DFT results

Task: estimate the r2SCAN meta-GGA result for AlMo3N5 (Cmc21).
Answer: largest atomic moment 0.75 μB, magnetisation 0.00 T and lead of parallel spins over the best other order -52 meV per magnetic atom

When MnTlCl3 (phase not stated) is measured, the ordered moment is 4.7 μB (for Mn, 4.2 K, neutron diffraction).
Task: estimate the r2SCAN+U+rVV10 result for cubic perovskite MnTlCl3 (Pm-3m).
Answer: largest atomic moment 4.42 μB, magnetisation 0.00 T and lead of parallel spins over the best other order -49 meV per magnetic atom

Task: estimate the r2SCAN meta-GGA result for Fe8ZrLu7C8 (P-4m2).
Answer: largest atomic moment 1.94 μB, magnetisation 0.00 T, size of the spin polarisation at Fermi level 0.00 % and lead of parallel spins over the best other order -208.5 meV per magnetic atom

Q: What does HSE06 hybrid DFT give for V3Mg2O8 (P6_3mc) (remark: the magnetic order is undecided)?
A: The largest atomic moment is 0.79 μB, the magnetisation is 0.26 T and the lead of parallel spins over the best other order is 0.0 meV per magnetic atom.